Simulation summary

Crystal, Case, Theory, IAO charge on Mn [e], Intrinsic atomic orbital charge on the L-tartrate ligand [e], Mean net charge per inner-sphere water molecule in the intrinsic atomic orbital basis [e], q_IAO(most positive H) [e], Atomic spin population of manganese
[Mn(C4H3O6)(H2O)3]- in aqueous media, "octahedral, sextet, ligand bound by 1 alcohol O and 2 carboxyl O, protonated at alcohol O; ligand, in any protonation state: L-tartrate", ωB97M-V/SMD//B3LYP-D4 with no outer waters, 1.42, -2.64, 0.07, 0.430, 4.78